At the r2SCAN with HSE06 band edges level, a vacancy on the O sublattice (VO) in t-LaNbO4 shows a N_unpaired (q = -2) of 2.
At the r2SCAN with HSE06 band edges level, a Sc interstitial (Sc(i)) in ScInO3 (R-3) (remark: further charges may be stable) shows a N_unpaired (q = +1) of 0.00.
According to r2SCAN with HSE06 band edges, a vacancy on the Sb sublattice (VSb) in Ba3MgSb2O9 (P6_3/mmc) has a N_unpaired (q = +3) of 2.
At the r2SCAN with HSE06 band edges level, Nb on Zr's site in Lu2ZrO5 (Cmcm) shows a N_unpaired (q = -2) of 1.
At the r2SCAN+rVV10 with HSE06 band edges level, the Cu interstitial (Cu(i)) in WO(P2O7) (C2/m) (remark: further charges may be stable) shows a N_unpaired (q = +3) of 2.
At the r2SCAN with HSE06 band edges level, a vacancy on the O sublattice (VO) in AgNb3O8 (Ibam) (8j site at (0.11, 0.57, 0)) shows a N_unpaired (q = +2) of 0.00, a N_unpaired (q = +1) of 1 and a N_unpaired (q = 0) of 0.00.
According to r2SCAN+rVV10 with HSE06 band edges, a Ba interstitial (Ba(i)) in LiBaAs (P-6m2) (remark: further charges may be stable) has a N_unpaired (q = 0) of 0.00.
At the r2SCAN with HSE06 band edges level, Se replacing P (SeP) in γ-MnP4 (position 4a, x/a = 0.2, y/b = 0.25, z/c = 0.44) (remark: further charges may be stable) shows a N_unpaired (q = -1) of 2.
According to r2SCAN with HSE06 band edges, O on the F site (OF) in NaY(PO4)F (C2/m) (remark: further charges may be stable) has a N_unpaired (q = +1) of 0.00, a N_unpaired (q = 0) of 1 and a N_unpaired (q = -1) of 0.00.
At the r2SCAN with HSE06 band edges level, Al vacancy in Ca3Al2N4 (C2/c) shows a N_unpaired (q = +1) of 2.
At the r2SCAN with HSE06 band edges level, Li on the Ti site (LiTi) in Li2Ti6O13 (C2/m) (4i site at (0.23, 0, 0.77)) shows a N_unpaired (q = +2) of 1.
According to r2SCAN with HSE06 band edges, Ti replacing Nb (TiNb) in Li4TaNb3O12 (R3) (position 3a, x/a = 0, y/b = 0, z/c = 0.86) has a N_unpaired (q = +1) of 0.00.